Computed values

Compound & Symmetry & System & Functional & Strain along the (0001) plane normal [%] \\
\hline
trigonal GaAl$_{2}$N$_{3}$ & #156 & -2% biaxial strain in the (0001) plane & r2SCAN & 0.766 \\
Li4RaSb2 & R-3m & -1% biaxial strain in the (0001) plane & HSE06 & 0.249 \\
trigonal InAl$_{2}$NAs$_{2}$ & #156 & +3% biaxial strain in the (0001) plane & r2SCAN & -1.431 \\
rhombohedral In$_{4}$Se$_{3}$S & #160 & +2% biaxial strain in the (0001) plane & r2SCAN+D3(BJ) & -1.569 \\
rhombohedral Mg$_{2}$SSe & #166 & -3% biaxial strain in the (0001) plane & r2SCAN & 1.550 \\
hexagonal LaAuSn & #186 & -2% biaxial strain in the (0001) plane & r2SCAN & 3.518 \\
wurtzite aluminum antimonide & - & -0.75% biaxial strain in the (0001) plane & r2SCAN & 0.326 \\
W3MoS4Te4 & P3m1 & -2% biaxial strain in the (0001) plane & r2SCAN+D3(BJ) & 0.853 \\